Calculated properties

Q: What does HSE06 give for the (10-10) Zr3RhGa5 surface (space group #189) (22.9 Å thick film) (remark: doubtful: it includes the strain energy of another functional's geometry)?
A: The surface energy γ is 1.56 J/m2.

Task: estimate the WC result for the (11-20) MgCN2 surface (space group #194) (8.1 Å thick film) (remark: doubtful: it includes the strain energy of another functional's geometry).
Answer: surface energy γ 0.93 J/m2

Q: What does r²SCAN give for the (001) WCo8 surface (space group #139) (7.0 Å thick film) (remark: doubtful: it includes the strain energy of another functional's geometry)?
A: The surface energy γ is 2.53 J/m2.

Q: What does r²SCAN give for the (110) surface of CsKPdH2 (space group I4mm) (12.0 Å film)?
A: The surface energy γ is 0.17 J/m2.

Q: What does r²SCAN give for the (110) Nb3Rh surface (space group #225) (9.0 Å thick film)?
A: The surface energy γ is 2.36 J/m2.

Q: What does HSE06 give for the (100) CuMoO4-III surface (4.6 Å thick film) (remark: not the ground state)?
A: The surface energy γ is 2.32 J/m2.

Q: What does r²SCAN give for the (110) SrCaPdGa surface (space group #38) (10.7 Å thick film)?
A: The surface energy γ is 0.71 J/m2.

Q: What does HISS give for the (10-10) BaPd2Au surface (space group #166) (8.0 Å thick film) (remark: doubtful: it includes the strain energy of another functional's geometry)?
A: The surface energy γ is 0.93 J/m2.

Q: What does SevenNet-0+D3(BJ) (machine-learned potential) give for the (010) anticotunnite Li2S surface (5.6 Å thick film)?
A: The surface energy γ is 0.86 J/m2.

Task: estimate the HSE06 result for the (100) CaRhPtGa2 surface (space group #129) (8.5 Å thick film) (remark: doubtful: it includes the strain energy of another functional's geometry).
Answer: surface energy γ 1.26 J/m2

Q: What does r2SCAN+rVV10 give for the (110) PdAuIn2 surface (space group #225) (7.0 Å thick film)?
A: The surface energy γ is 0.83 J/m2.

Q: What does r²SCAN give for the (001) Tl2CdGeSe4 surface (space group #121) (6.7 Å thick film)?
A: The surface energy γ is 0.72 J/m2.

Task: estimate the r2SCAN+SOC result for the (100) La2Rh2In3 surface (space group #12) (9.4 Å thick film) (remark: doubtful: it includes the strain energy of another functional's geometry).
Answer: surface energy γ 0.94 J/m2

Q: What does PBEsol give for the (111) L12 Pd3Cu surface (11.0 Å thick film)?
A: The surface energy γ is 1.66 J/m2.

Task: estimate the r²SCAN result for the (100) CdHg4S2Se3 surface (space group #119) (6.4 Å thick film).
Answer: surface energy γ 0.27 J/m2

Q: What does HSE06 give for the (10-11) surface of TaCo6Si6 (space group P6/mmm) (3.6 Å film) (remark: doubtful: it includes the strain energy of another functional's geometry)?
A: The surface energy γ is 2.35 J/m2.

Task: estimate the BLYP result for the (11-20) Ru2CoNi2Al3 surface (space group #160) (4.1 Å thick film) (remark: doubtful: it includes the strain energy of another functional's geometry).
Answer: surface energy γ 1.51 J/m2

Task: estimate the r²SCAN result for the (001) PbAl2TiO6 surface (space group #15) (5.5 Å thick film).
Answer: surface energy γ 0.81 J/m2

Q: What does r2SCAN+D3(BJ)+SOC give for the (110) surface of Au3Ag2 (space group P4/m) (18.0 Å film) (remark: doubtful: it includes the strain energy of another functional's geometry)?
A: The surface energy γ is 1.57 J/m2.

Task: estimate the PBEsol result for the (010) surface of MgCd4Se5 (space group Cm) (4.3 Å film).
Answer: surface energy γ 0.32 J/m2

Q: What does r²SCAN give for the (100) CoNiSi4 surface (space group #59) (5.6 Å thick film)?
A: The surface energy γ is 1.81 J/m2.

Q: What does PBEsol give for the (100) surface of SrCo2N2 (space group I4/mcm) (6.0 Å film)?
A: The surface energy γ is 2.05 J/m2.

Q: What does EAM (force field) give for the (110) surface of Pt3Ag5 (space group P4/mmm) (7.9 Å film)?
A: The surface energy γ is 1.41 J/m2.

Q: What does HSE06 give for the (010) SnGe2Se2Te surface (space group #36) (9.1 Å thick film)?
A: The surface energy γ is 0.11 J/m2.

Task: estimate the PBEsol+SOC result for the (100) surface of PdNi4 (space group C2/m) (7.2 Å film).
Answer: surface energy γ 2.27 J/m2

Task: estimate the r²SCAN result for the (11-20) IrRhZn4Si2 surface (space group #187) (10.1 Å thick film) (remark: doubtful: the cell's symmetry or starting geometry may have kept it from a lower structure).
Answer: surface energy γ 1.60 J/m2

Q: What does PBEsol give for the (110) surface of ScPdAuZn (space group F-43m) (9.0 Å film)?
A: The surface energy γ is 1.29 J/m2.

Task: estimate the TM result for the (001) CoS2Cl2 surface (space group #12) (13.9 Å thick film) (remark: doubtful: it includes the strain energy of another functional's geometry).
Answer: surface energy γ 0.47 J/m2

Task: estimate the PET-MAD-S 1.6 (machine-learned potential) result for the (110) BaGeAs2 surface (space group #122) (15.8 Å thick film).
Answer: surface energy γ 0.46 J/m2

Q: What does LDA give for the (100) surface of MgCdZn2O4 (space group I-4m2) (11.1 Å film) (remark: doubtful: it includes the strain energy of another functional's geometry)?
A: The surface energy γ is 0.84 J/m2.

Q: What does r²SCAN give for the (110) Cs2NbBr2I4 surface (space group #12) (6.8 Å thick film)?
A: The surface energy γ is 0.10 J/m2.

Q: What does r2SCAN+SOC give for the (110) surface of SrZrPt2 (space group P4/mmm) (12.0 Å film) (remark: doubtful: it includes the strain energy of another functional's geometry)?
A: The surface energy γ is 0.95 J/m2.